Simulation summary

| formula | space group | system | functional | remark | electron affinity χ [eV] |
|---|---|---|---|---|---|
| CuMoO4-III | P-1 | (010) surface, 4.8 Å film | hybrid DFT (HSE06) | not the ground state | 5.2 |
| tetragonal BH4Na | P42/nmc | (110) face, 9.0 Å thick | BEEF-vdW | - | 1.6 |
| HfO4Sn | - | thin (001)-oriented layer, roughly 10 angstroms thick, using the ordered phase's crystallographic axes, outermost oxygen atoms replaced by sulfur | DFT (r2SCAN) | - | 5.6 |
| CsBi2F7 | Cmmm | (100) surface, 3.6 Å film | DFT (r2SCAN) | - | 2.6 |
| monoclinic SSeSn | C2/c | freestanding sheet, 2-layer | r2SCAN+D3(BJ) | - | 5.2 |
| trigonal P2SrZn2 | P-3m1 | (11-20) face, 6.1 Å thick | HLE16 | - | 3.0 |
| tetragonal CdGeK2O4 | I-4 | (100) face, 14.7 Å thick | vdW-DF2 | - | 4.0 |
| MnO8Pt3 | - | neutral oxygen vacancy (next to 3 Pt) in a sheet, 36-atom supercell | DFT (r2SCAN) | not the ground state | 6.0 |
| tetragonal STi | I41md | (110) face, 11.3 Å thick | DFT-PBEsol | - | 3.2 |
| tetragonal Cl3KMn | P4/mbm | (100) face, 3.4 Å thick | BEEF-vdW | not the ground state | 4.3 |
| clinopyroxene CaZnGe2O6 | C2/c | (001) surface, 5.2 Å film | DFT (r2SCAN) | - | 3.8 |
| cubic CeCl6Cs2 | Fm-3m | (111) face, 18.3 Å thick | r2SCAN+D4 | - | 5.3 |